formula; space group; system; functional; remark; result
half-Heusler ScPtSb; F-43m; -; MACE-MPA-0 (machine-learned potential); -; "polycrystalline shear modulus in the Voigt-Reuss-Hill approximation 50.03 GPa; isotropic Young's modulus in the Voigt–Reuss–Hill (VRH) scheme 130.9 GPa; C11 168.9 GPa; C12 86.33 GPa; C44 56.87 GPa; isotropic Poisson ratio (VRH) 0.308"
Mg2ZnSi2; P2/c; (001) facet, 6.7 Å thin film; DFT-PBE; doubtful; density of states N(E) averaged over approximately E_F ± 0.2 eV 0.244 states/eV per atom
NbW2S6; Cm; two-dimensional crystal, N = 2 layers; DFT-PBE; -; E_vac − E_F 5.87 eV
antifluorite Na2Te; -; (110) facet, 7.8 Å thin film; DFT-PBE; -; EA 2.72 eV
1T-HfS2; -; two-dimensional crystal, N = 2 layers; HSE06@PBE; -; VBM depth below vacuum 6.88 eV
MgZnSe2; R3m; (11-20) facet, 8.1 Å thin film; DFT-PBEsol; -; computed lowest direct bandgap 2.341 eV
SnGeS2Se2; Pm; -; vdW-DF-cx; doubtful: it includes the strain energy of another functional's geometry; enthalpy of formation -0.32 eV atom⁻¹
LiGaSe2; -; film with its surfaces parallel to the (11-20) planes, approximately 8 Å thick, indexed in the ordered unit cell, with Te on the outermost Se sites; DFT-PBEsol; -; EA 4.49 eV
Hg4Mg3Zn3S4Te6; Pm; -; DFT-PBEsol; -; "mean nearest-neighbour (NN) distance of zinc for a coordination number of 4 2.588 angstrom; mean nearest-neighbour (NN) distance of magnesium for a coordination number of 4 2.709 angstrom"
Cd2GeSiO6; R3; -; PBE+D3(BJ); -; m_e* 0.22 m_0
Hf2Ge; I4/mcm; neutral Ge interstitial (Ge_i), 24-atom simulation cell, Hf-rich chemical potentials; revPBE; doubtful: it includes the strain energy of another functional's geometry; formation enthalpy 6.99 eV
SnGe3Se2S2; Pm; -; DFT-r2SCAN; doubtful: it includes the strain energy of another functional's geometry; enthalpy of formation -0.21 eV atom⁻¹
MgZnO2; I4_1/amd; (001) facet, 4.3 Å thin film; DFT-PBEsol; -; "mean nearest-neighbor separation 2.108 angstrom; separation of the film's two opposite outermost atomic planes 2.258 angstrom; shortest interatomic distance 2.098 angstrom"
YInN2; P3m1; -; SevenNet-0 (machine-learned potential); -; enthalpy of formation -0.74 eV atom⁻¹
InAlGa3N5; P2/m; -; AM05; doubtful: it includes the strain energy of another functional's geometry; mixing enthalpy with respect to R-3m InAl4N5 and R-3m InGa4N5 11.86 meV/atom
Ga2Al3Sb5; Cm; (11-20) facet, 6.5 Å thin film; DFT-HSE06; -; VBM depth below vacuum 5.20 eV